Q: What does r2SCAN ΔSCF on r2SCAN+rVV10 geometries give for an O atom (in a molecule with no bond to the surface; bonded to H and C; donating an H bond to O) of intact adsorbed tBuCOOH on (101) surface of α-cristobalite SiO2 with a single-silanol density of 4.9 nm⁻² (coverage 0.61 per nm²) (remark: not checked against measurements)?
A: The core-level O 1s binding-energy shift (relative to O bonded to H and C in gaseous tBuCOOH) is -0.46 eV, the initial-state part of the O 1s shift (relative to O bonded to H and C in gaseous tBuCOOH) is 0.51 eV and the final-state (screening) part of the O 1s shift (relative to O bonded to H and C in gaseous tBuCOOH) is -0.97 eV.

Task: estimate the HSE06 ΔSCF on r2SCAN geometries result for a Zn_Al center in sapphire (Al2O3) (charge -1, atom: O with 3 Al at 1.81 to 1.92 Å and 1 Zn at 2.19 Å, 2.2 Å from the defect) (remark: such values missed their lab check).
Answer: E_B(O 1s) − E_B(O 1s, perfect crystal) -0.97 eV

Q: What does PBEsol ΔSCF on HSE06 geometries give for an O atom (bonded to 2 Si at 1.63 to 1.66 Å with an angle of 121°; 1.0 Å into the amorphous Si3N4 from the interface) in a stack of SiO2 on Si3N4 (remark: atoms' shifts narrowly missed their lab check; one small model of the interface; includes this model's interface dipole)?
A: The oxygen 1s binding energy minus its average over the interior of the amorphous SiO2 layer is -0.61 eV, the O 1s BE shift due to initial-state effects, relative to the average BE inside the a-SiO2 layer is 0.06 eV and the screening contribution to the O 1s binding energy shift relative to the average in the amorphous SiO2 interior is -0.67 eV.

Q: What does PBEsol ΔSCF on HSE06 geometries give for an O atom (bonded to 2 Hf at 2.09 to 2.10 Å and 1 Zr at 2.21 Å; 0.3 Å from the defect's centre; 5.5 Å into the orthorhombic Hf0.5Zr0.5O2 from the interface) at an O vacancy (charge +2; 5.7 Å into the orthorhombic Hf0.5Zr0.5O2 from the interface) in a stack of o-Hf0.5Zr0.5O2(100) on a-SiO2 (remark: atoms' shifts narrowly missed their lab check; one small model of the interface; the alloy is an ordered stand-in; atoms move off their sites; the defect has rebonded away from its first site)?
A: The E_B(O 1s, with defect) − E_B(O 1s, same atom without defect) is 0.99 eV, the initial-state contribution to the O 1s core-level shift relative to the same atom without the defect is 0.98 eV and the final-state component of the O 1s CLS vs. the same atom in the defect-free cell is 0.01 eV.

Task: estimate the PBEsol ΔSCF on r2SCAN+rVV10 geometries result for an O atom (in H3O4Ru; bonded to H and Ru, and to Si of the surface; O-Ru 2.25 Å, O-surface Si 1.70 Å) of reacted RuO4 (split into ORu (on C and Si) and 3 × OH (with H from the slab, on Si)) on 4H-SiC(0001), with one H on each top Si atom (coverage 1.02 per nm²) (remark: not checked against measurements; other products may be lower).
Answer: O 1s core-level shift (CLS) from the line of O bound to Ru in gas-phase RuO4 -1.41 eV

Q: What does LAK ΔSCF on r2SCAN geometries give for an O atom (neighbours Ga at 1.80 Å (which has 4 O), Ga at 1.90 Å (5 O), Zn at 1.93 Å (4 O); 3.62 Å from the defect) at an O vacancy holding one H (charge -1; as H on metal; the missing O was bonded to 2 In, 1 Ga and 1 Zn; nearest metals In at 2.1 Å, Ga at 2.1 Å, Zn at 2.2 Å, In at 2.3 Å and Zn at 3.3 Å) in amorphous InGaZnO4 (remark: not checked against measurements; a learned potential made the glass; it may ionize in a larger cell; metals trap two of the electrons, and in HSE06 such forms are almost never as stable as charge +1; without the cell's charged background, about 0.2 eV higher per unit of positive charge)?
A: The O 1s binding energy relative to the average for oxygen in the defect-free film is -0.03 eV.

Task: estimate the r2SCAN ΔSCF on HSE06 geometries result for an O atom (bonded to 3 Al at 1.75 to 1.99 Å; 1.8 Å into the amorphous Al2O3 from the interface) in a stack of amorphous HfO2 film on amorphous Al2O3 (remark: atoms' shifts narrowly missed their lab check; one small model of the interface; the band offset between the layers probably has the wrong sign).
Answer: oxygen 1s binding energy minus its average over the interior of the amorphous HfO2 layer 0.99 eV

Q: What does r2SCAN ΔSCF on HSE06 geometries give for the mean line of the regular O atoms inside the amorphous Al2O3 in a stack of amorphous ZrO2 film on amorphous Al2O3 (remark: one small model of the interface; includes this model's interface dipole)?
A: The oxygen 1s binding energy minus its average over the interior of the amorphous ZrO2 layer is 0.94 eV.

Task: estimate the r2SCAN ΔSCF result for an O atom (neighbours Ga at 1.84 Å (which has 4 O), Ga at 1.88 Å (5 O), Ga at 2.07 Å (5 O)) in amorphous In-Ga mixed oxide with a molar In-to-Ga ratio of 1:5 (defect-free, quenched sample 1) (remark: not checked against measurements; a learned potential made the glass).
Answer: O 1s binding energy relative to the average for oxygen in the defect-free film -0.58 eV

Task: estimate the HSE06 ΔSCF result for an O atom (bonded to 1 H at 0.99 Å, 1 Ga at 1.96 Å and 1 Zn at 2.21 Å; bonded to the added H; 4.0 Å into the amorphous InGa3Zn2O8 from the interface) at W on Ga's site with added H (charge +3; spin moment 1 μB; 2.7 Å into the amorphous InGa3Zn2O8 from the interface) in a stack of amorphous Al2O3 film on amorphous InGa3Zn2O8 (remark: atoms' shifts narrowly missed their lab check; one small model of the interface; the mean of any spin-split line; includes a wider rearrangement of the stack; a lower structure may be missing).
Answer: E_B(O 1s, with defect) − E_B(O 1s, same atom without defect) 2.23 eV

Task: estimate the LAK ΔSCF on r2SCAN geometries result for an O atom (neighbours Zn at 1.93 Å (which has 4 O), Zn at 1.98 Å (4 O), Zn at 2.05 Å (4 O), In at 2.22 Å (6 O); 2.14 Å from the defect) at an O vacancy (charge +2; the missing O was bonded to 3 In and 1 Zn; nearest metals Zn at 1.7 Å, In at 2.6 Å, In at 2.7 Å, In at 2.8 Å and Zn at 3.2 Å) in amorphous In-Zn mixed oxide with a molar In-to-Zn ratio of 1:3 (remark: not checked against measurements; a learned potential made the glass; includes a lasting rearrangement of the glass; without the cell's charged background, about 0.2 eV higher per unit of positive charge).
Answer: O 1s binding energy relative to the average for oxygen in the defect-free film 0.09 eV

Task: estimate the HSE06 ΔSCF on r2SCAN geometries result for an O atom (neighbours Ga at 1.84 Å (which has 4 O), Ga at 1.87 Å (4 O), In at 2.09 Å (5 O)) in amorphous oxide with a metal composition of In:Ga:Zn = 1:3:6 (defect-free, quenched sample 2) (remark: not checked against measurements; a learned potential made the glass).
Answer: O 1s binding energy relative to the average for oxygen in the defect-free film 0.73 eV

Task: estimate the LAK ΔSCF on r2SCAN geometries result for an O atom (bonded to 3 Hf at 2.01 to 2.27 Å; 1.7 Å from the defect's centre; 3.5 Å into the amorphous HfO2 from the electrode's outer plane) at an O vacancy (2.0 Å into the amorphous HfO2 from the electrode's outer plane) in a stack of amorphous HfO2 between TiN(001) electrodes (remark: atoms' shifts narrowly missed their lab check; one small model of the interface; the stack has a lower, rebuilt form; the shift's zero is unsure by a few tenths of an eV).
Answer: O 1s XPS chemical shift from the mean binding energy 3–5.5 Å from the metal electrode in defect-free amorphous HfO2 -0.04 eV

Task: estimate the PBEsol ΔSCF on r2SCAN+rVV10 geometries result for an O atom (in C2HF3O2; bonded to H and C) of reacted CF3COOH (inserted into a surface Si-Si bond) on Si(100)-(2×1), with one H on each dimer atom (coverage 0.85 per nm²) (remark: not checked against measurements; other products may be lower).
Answer: O 1s core-level shift with respect to the O atom bound to H and C in gaseous CF3COOH -3.35 eV

Q: What does r2SCAN ΔSCF give for an O atom (neighbours Ga at 1.88 Å (which has 5 O), Ga at 1.94 Å (5 O), Ga at 1.96 Å (5 O); 2.52 Å from the defect) at interstitial H (charge -1; as H on metal; nearest metals Ga at 1.6 Å, Ga at 2.1 Å, Ga at 2.8 Å, Ga at 2.8 Å and Ga at 3.5 Å) in a-Ga2O3 (remark: not checked against measurements; a learned potential made the glass; usually not the lowest form at this charge; without the cell's charged background, about 0.2 eV higher per unit of positive charge)?
A: The O 1s binding energy relative to the average for oxygen in the defect-free film is -0.72 eV.

Task: estimate the r2SCAN ΔSCF result for an O atom (neighbours Zn at 1.96 Å (which has 4 O), Zn at 2.06 Å (5 O), In at 2.11 Å (4 O), In at 2.17 Å (6 O)) in amorphous oxide with a metal composition of In:Ga:Zn = 2:1:2 (defect-free, quenched sample 1) (remark: not checked against measurements; a learned potential made the glass).
Answer: O 1s binding energy relative to the average for oxygen in the defect-free film 0.31 eV

Task: estimate the HSE06 ΔSCF result for an O atom (bonded to 1 Sn at 2.11 Å and 2 In at 2.15 to 2.22 Å; bonded to the added Sn; 6.7 Å into the amorphous In3GaZn2O8 from the interface) at Sn on In's site with added H (charge +2; 7.1 Å into the amorphous In3GaZn2O8 from the interface) in a stack of amorphous Al2O3 on amorphous In3GaZn2O8 (remark: atoms' shifts narrowly missed their lab check; one small model of the interface).
Answer: O 1s binding energy shift relative to the average inside the defect-free amorphous In3GaZn2O8 0.79 eV

Task: estimate the HSE06 ΔSCF on r2SCAN geometries result for an O atom (neighbours Zn at 1.93 Å (which has 4 O), Zn at 1.94 Å (4 O), Zn at 1.94 Å (4 O), In at 2.16 Å (6 O)) in amorphous oxide with a metal composition of In:Ga:Zn = 1:1:4 (defect-free, quenched sample 2) (remark: not checked against measurements; a learned potential made the glass).
Answer: O 1s binding energy relative to the average for oxygen in the defect-free film -0.07 eV

Task: estimate the HSE06 ΔSCF on r2SCAN geometries result for an O atom (neighbours Zn at 1.89 Å (which has 4 O), Zn at 1.94 Å (4 O), In at 2.02 Å (6 O); 3.25 Å from the defect) at an O vacancy holding one H (charge -1; as H on metal; the missing O was bonded to 2 In and 1 Ga; nearest metals Ga at 1.7 Å, In at 2.1 Å, Zn at 2.7 Å, In at 3.4 Å and Zn at 3.5 Å) in amorphous oxide with a metal composition of In:Ga:Zn = 4:2:3 (remark: not checked against measurements; a learned potential made the glass; it may ionize in a larger cell; metals trap two of the electrons, and in HSE06 such forms are almost never as stable as charge +1; includes a lasting rearrangement of the glass; without the cell's charged background, about 0.2 eV higher per unit of positive charge).
Answer: O 1s binding energy relative to the average for oxygen in the defect-free film -1.31 eV

Q: What does r2SCAN ΔSCF on r2SCAN+rVV10 geometries give for an O atom (bonded to 3 Rh of the surface) of reacted O3 (split into O (on Rh) and O2 (on Rh)) on clean Rh(111) surface (coverage 1.01 per nm²) (remark: not checked against measurements; other products may be lower)?
A: The ΔE_B(O 1s) vs. O bonded to O in O3(g), Φ of the adsorbate-free surface added is -6.81 eV, the O 1s core-level shift in the initial-state approximation (referenced to O bonded to O in gas-phase O3, with the pre-adsorption work function added) is -1.37 eV and the screening contribution to the O 1s binding energy shift vs. O bonded to O in gaseous O3 (adsorbate-free surface work function added) is -5.44 eV.

Q: What does PBEsol ΔSCF on r2SCAN+rVV10 geometries give for an O atom (in CH3O; bonded to C, and to 3 Mo of the surface) of the adsorbed product of the step MeOH → OMe* + H* (MeOH dissociates at a bond to H) on Mo(110)-(2×1) with 0.5 ML of O in threefold hollow sites (coverage 0.89 per nm²) (remark: not checked against measurements; the product may have lower forms)?
A: The core-level O 1s binding-energy shift (relative to O bonded to H and C in gaseous MeOH, after adding the adsorbate-free surface's work function) is -1.83 eV.

Task: estimate the HSE06 ΔSCF on r2SCAN geometries result for a nearest-neighbor H_i–N_O pair in Cu2O (Pn-3m) (charge 0, atom: O with 4 Cu at 1.83 to 1.87 Å, 3.3 Å from the defect) (remark: such values missed their lab check).
Answer: E_B(O 1s) − E_B(O 1s, perfect crystal) -0.14 eV

Task: estimate the HSE06 ΔSCF result for an O atom (bonded to 2 Si at 1.59 to 1.77 Å with an angle of 157°; 3.6 Å from the defect's centre; 1.9 Å into the amorphous SiO2 from the interface) at an O dangling bond (backed by one Si) (charge -1; 2.6 Å into the amorphous SiO2 from the interface) in a stack of SiO2 on Si(001) (model 2) (remark: atoms' shifts narrowly missed their lab check; one small model of the interface).
Answer: O 1s binding energy shift relative to the average inside the defect-free amorphous SiO2 -2.32 eV

Task: estimate the PBEsol ΔSCF on HSE06 geometries result for the mean line of the regular O atoms inside the amorphous SiO2 in a stack of amorphous SiO2 film on amorphous InGaZnO4 (remark: one small model of the interface; includes this model's interface dipole).
Answer: oxygen 1s binding energy minus its average over the interior of the amorphous InGaZnO4 layer 1.53 eV

Task: estimate the LAK ΔSCF on r2SCAN geometries result for an O atom (neighbours In at 2.12 Å (which has 6 O), In at 2.16 Å (5 O), In at 2.20 Å (7 O), In at 2.27 Å (6 O)) in amorphous In-Ga oxide (In:Ga = 2:1) (defect-free, quenched sample 2) (remark: not checked against measurements; a learned potential made the glass).
Answer: O 1s binding energy relative to the average for oxygen in the defect-free film -0.72 eV

Q: What does LAK ΔSCF on r2SCAN geometries give for an O atom (neighbours Ga at 1.81 Å (which has 4 O), In at 2.10 Å (6 O), In at 2.11 Å (6 O); 3.83 Å from the defect) at an O vacancy (charge +2; the missing O was bonded to 1 In and 2 Ga; nearest metals Ga at 1.8 Å, Ga at 2.2 Å, In at 2.7 Å, Ga at 3.5 Å and Ga at 3.5 Å) in amorphous In-Ga mixed oxide with a molar In-to-Ga ratio of 1:2 (remark: not checked against measurements; a learned potential made the glass; includes a lasting rearrangement of the glass; without the cell's charged background, about 0.2 eV higher per unit of positive charge)?
A: The O 1s binding energy relative to the average for oxygen in the defect-free film is -0.51 eV.

Task: estimate the PBEsol ΔSCF on r2SCAN geometries result for Cl on O's site next to a vacancy of Zr in monoclinic ZrO2 (P21/c) (charge -3, on the O site with 3 Zr at 2.05 to 2.16 Å, atom: O with 2 Zr at 1.92 to 2.00 Å, 2.2 Å from the defect) (remark: such values missed their lab check).
Answer: ΔE_B(O 1s) relative to the same site in the perfect lattice -1.26 eV and O 1s core-level binding energy shift relative to the average over O sites in the perfect crystal -1.48 eV

Q: What does r2SCAN ΔSCF on r2SCAN+rVV10 geometries give for an O atom (in C5H9O2; bonded to C, and to Hf of the surface; one of 2 alike) of reacted tBuCOOH (split into C5H9O2 (on Hf) and H (on O)) on non-crystalline HfO2 carrying 6.7 OH per nm² of surface (coverage 0.84 per nm²) (remark: not checked against measurements; one small patch, and a learned potential made the glass; other products may be lower)?
A: The core-level O 1s binding-energy shift (relative to O bonded to C in gaseous tBuCOOH) is -1.61 eV, the initial-state part of the O 1s shift (relative to O bonded to C in gaseous tBuCOOH) is 0.03 eV and the final-state (screening) part of the O 1s shift (relative to O bonded to C in gaseous tBuCOOH) is -1.64 eV.

Task: estimate the PBEsol ΔSCF on r2SCAN+rVV10 geometries result for an O atom (bonded to C, and to Ta of the surface) of intact adsorbed acetic acid on bare cubic TaN(100), distorted (coverage 0.65 per nm²) (remark: not checked against measurements; the thin slab distorts; the surface is metastable, as it has a lower form; the slab is probably too thin, so it may be 0.4 eV off; at best metastable, as a reacted form is lower).
Answer: O 1s binding energy shift relative to O bonded to C in gas-phase AcOH (work function of the adsorbate-free surface added) -2.92 eV

Task: estimate the PBEsol ΔSCF on HSE06 geometries result for an O atom (bonded to 3 Hf at 2.02 to 2.66 Å; 5.3 Å into the amorphous HfO2 from the SiO2/HfO2 interface nearest the channel's upper face) in a stack of La-doped HfO2/SiO2 on Si(001) (remark: atoms' shifts narrowly missed their lab check; one small model of the interface; includes this model's interface dipole).
Answer: ΔE_B(O 1s) relative to the average inside the amorphous SiO2 on the upper channel face -2.41 eV, initial-state part of ΔE_B(O 1s) w.r.t. the mean E_B of interior sites in the amorphous SiO2 atop the channel -0.89 eV and screening term in ΔE_B(O 1s), with zero at the interior mean of the a-SiO2 film on the top surface of the channel -1.52 eV

Q: What does LAK ΔSCF on r2SCAN geometries give for an O atom (neighbours Ga at 1.98 Å (which has 5 O), Zn at 1.99 Å (4 O), In at 2.08 Å (5 O), In at 2.20 Å (6 O)) in amorphous oxide with a metal composition of In:Ga:Zn = 3:1:1 (defect-free, quenched sample 1) (remark: not checked against measurements; a learned potential made the glass)?
A: The O 1s binding energy relative to the average for oxygen in the defect-free film is -0.15 eV.

Q: What does r2SCAN ΔSCF give for a nearest-neighbor V_O–Ag_Zn pair in ZnO (charge -1, atom: O with 3 Zn at 1.93 to 1.94 Å and 1 Ag at 2.36 Å, 2.4 Å from the defect) (remark: such values missed their lab check)?
A: The E_B(O 1s) − E_B(O 1s, perfect crystal) is -1.06 eV, the initial-state contribution to the O 1s core-level shift relative to the perfect crystal is -0.94 eV and the core-hole screening component of the oxygen 1s XPS chemical shift vs. the defect-free crystal is -0.12 eV.